First-principles data

According to r2SCAN on r2SCAN+rVV10 geometries, one N2 molecule in a-GeSe2 (at the limiting aperture of a single model cell, centered 2.4 Å from the closest atom of the undeformed glass, with a nearest contact of 2.90 Å from diffusant N to network Se) (remark: not checked against measurements; a learned potential made the glass; counted from a lower form of the glass; the top is approximate, as no saddle converged) has a migration barrier from the lowest-energy site to the highest saddle point on the most favorable path through the glass of 1.10 eV.
According to harmonic transition-state theory on RPBE//rev-vdW-DF2, Ti(CH3)Cl3* → Ti(CH3)Cl2* + Cl* on Al-terminated Al3Ti(110) with 17.1 Al/nm² preadsorbed (lateral cell area: 1.4 nm²) (remark: DFT didn't follow the whole path; may be too fast, as any rise to the separated fragments isn't counted) has a log10 of the reactive sticking probability at 300 °C of -9.9.
At the HSE06 ΔSCF on r2SCAN+rVV10 geometries level, an F atom (bonded to B) of intact adsorbed BF3 on hydroxylated (0001) surface of wurtzite ZnO with 5.6 bridging OH groups per nm² (adsorption density 0.92 nm⁻²) (remark: its lab check passed, but had no case like this; the slab has an unscreened polarization field; the slab's own field lowers the top's lines by roughly 0.2 eV against the substrate's; a bond of the surface opens) shows a F 1s BE (vs. E_vac of the adsorbate-free surface, one-point calibration to experiment) of 689.13 eV.
According to r2SCAN+rVV10, the reaction Sn-O + H2O → Sn-OH + H-O of one molecule with one Sn-O bond in a-SnO2 (one typical bond, r = 2.05 Å, θ(Sn–O–Sn) = 102°/130° to it, nearest neighbors of attacked Sn: 6 O, of leaving O: 3 Sn) (remark: a learned potential made the glass; other bonds change too; the attacked bond doesn't fully break; includes a lasting rearrangement of the glass) has a zero-point energy correction to the transition-state energy relative to the free gas and the empty glass of 0.07 eV and a ΔZPE of reaction (vs. free molecule + bare glass) of 0.14 eV.
According to HSE06, the carbon–tellurium complex (C_As–Te_As) in zinc-blende aluminium arsenide (F-43m) (lowest-energy configuration for each charge state) (remark: not checked against measurements) has a formation energy relative to the unstrained crystal at -1.5% hydrostatic volume strain, defect charge 0 of -138 meV, a formation energy relative to the unstrained crystal at +1.5% hydrostatic volume strain, defect charge 0 of 132 meV, a strain-induced change in formation energy of the defect in charge state 0, most favourable orientation, (001) biaxial strain of -2% of -204 meV, a strain-induced change in formation energy of the defect in charge state 0, most favourable orientation, (001) biaxial strain of +2% of 164 meV, a change in defect formation energy at -1% strain under uniaxial stress along [110] for charge state 0, most favorable orientation of -50 meV and a change in defect formation energy at +1% strain under uniaxial stress along [110] for charge state 0, most favorable orientation of 33 meV.
At the rev-vdW-DF2 level, O/W(110) (5.3 O/nm² adlayer (3 per cell), weakest-bound atom in its most stable position, in the presence of the other adatoms) shows a lowest of three vibrational eigenfrequencies with only the O atom free to move of 377 cm^-1, a frequency ν of the second stiffest of the three localized O modes with the host held fixed of 398 cm^-1 and a frozen-host frequency of the hardest of the three vibrational modes of the oxygen atom of 537 cm^-1.
At the HSE06 level, interstitial carbon near the 4H-SiC(11-20)/SiO2 interface (1.3 Å into the amorphous SiO2 from interface 2, bonded to 1 C + 1 H + 1 O + 1 Si at charge +2, bonded to 1 O + 2 Si at charge -2) (remark: one site in one model; the defect moves or rebonds away from this site) shows a net spin moment of the cell at charge +2 of 0.00 Bohr magnetons, a C–H bond length, the shortest bond of the C atom, in charge state +2 of 1.088 Å and an intrinsic atomic orbital (IAO) partial charge of C in charge state +2 of -0.24 e.
According to HSE06 (relaxed in HSE06), interstitial hydrogen in amorphous indium silicon zinc oxide (In:Si:Zn = 3:1:2) (remark: a learned potential made the glass; not checked against measurements) has an inter-site standard deviation of the lowest single-step proton migration barrier between O atoms, charge +1 of 0.24 eV.
At the r2SCAN ΔSCF level, a Ga atom (with a share of the trapped electrons; neighbours O at 1.86, 1.91 and 1.92 Å; nearest metal Zn at 2.41 Å; 1.97 Å from the defect) at an O vacancy (charge 0; the missing O was bonded to 2 In, 1 Ga and 1 Zn; nearest metals Zn at 1.7 Å, Ga at 2.0 Å, In at 2.4 Å, In at 2.6 Å and Ga at 3.2 Å) in amorphous In-Ga-Zn-O (In:Ga:Zn = 4:1:1) (remark: not checked against measurements; a learned potential made the glass) shows a Ga 2p core-level shift (CLS) from the mean Ga binding energy in the pristine film of -0.88 eV.
At the ωB97M-V//r2SCAN+rVV10 level, the reaction Mg* + 2 F* + CH4(g) → Mg vacancy + MgF(CH3)(g) + HF(g) at a top Mg atom (originally bonded to 3 O and 3 F) on fluorinated MgO(111), with 13.1 F per nm² (A = 1.22 nm² per surface cell) (remark: r2SCAN+rVV10 missed its lab check on which materials etch) shows an energy change of the overall reaction per etched atom of 8.92 eV.
According to HSE06-D3(BJ)//r2SCAN+rVV10, the etch step CF3I(g) → CF3 (near the surface, with no covalent bond to it) + I (on 2 Ni) (CF3I breaking its C-I bond) on (100)-oriented NiO with a clean surface (A = 1.38 nm² per surface cell) (remark: not checked against measurements; a structure isn't fully relaxed; no Hubbard U) has an intrinsic barrier from the adsorbed state of 1.79 eV, a transition state energy with respect to the separated reactants of 1.19 eV and an effective activation energy Ea,eff (largest uphill climb from any state to a later one) of 1.79 eV.
At the RPBE on rescaled r2SCAN geometries level, an isolated 1.27 nm thick (10-10) slab of titanium (Ti) (P63/mmc) (10 atomic layers, both surfaces Ti-terminated and cleaved 0.85 Å above the next layer, T = 300 K, transport along [1-210]) (remark: not checked against measurements; functionals differ widely on its moments) shows a ballistic conductance per unit width G/W of 11.1 G₀/nm, a conductance per unit cross-section in the ballistic limit of 0.670 ×10¹⁵ S/m², a Sharvin conductance per unit area relative to the bulk value of 1.08, a bulk-normalized conductivity (CRTA, same τ as bulk) of 0.862 and a ratio of majority-spin to total ballistic conductance of 57 %.
According to r2SCAN ΔSCF on r2SCAN+rVV10 geometries, a surface Cu atom (bonded to 8 Cu, and to F of the adsorbate; 0.1 Å above the adsorbate-free surface's top heavy atom; one of 4 alike) beside reacted NF3 (split into FN (on Cu) and 2 × F (on Cu)) on clean Cu(100) (adsorption density 0.99 nm⁻²) (remark: its lab check passed, but had no case like this; other products may be lower) has a binding energy of the Cu 2p3/2 photoemission line (zero at the Fermi level, calibrated using one measured line) of 932.16 eV, an EB(Cu 2p3/2) − EB(substrate Cu 2p3/2) of -0.65 eV, a Cu 2p3/2 initial-state shift vs. the substrate line of -0.75 eV and a final-state contribution to the Cu 2p3/2 core-level shift relative to the substrate peak of 0.10 eV.
At the B3LYP-D4/C-PCM with no outer waters level, aqueous [Zn(C7H4O3)(H2O)4] (octahedral, singlet, ligand bound by 1 carboxyl O and 1 phenolic O; ligand, in any protonation state: salicylate) shows a length of the O–H bond to the most positive H atom of 0.971 Å, a zero-point energy of 506.4 kJ/mol and a number of atoms directly bonded to the zinc atom of 6.
According to PBEsol ΔSCF on r2SCAN+rVV10 geometries, a B atom (bonded to 3 C, and to O of the surface) of intact adsorbed BMe3 on hydroxylated monoclinic HfO2(-111), with 2.3 terminal OH and 2.3 bridging OH per nm² (coverage 0.76 per nm²) (remark: not checked against measurements) has a core-level B 1s binding-energy shift (relative to B bonded to 3 C in gaseous BMe3) of -2.40 eV.
At the HSE06 level, Si self-diffusion along the Σ11 (113)[1-10] symmetric tilt grain boundary in diamond-cubic Si (in the 0 charge state) (remark: not checked against measurements; not relaxed in its magnetic state) shows an activation energy difference relative to bulk diffusion, along the easiest direction of -1.53 eV.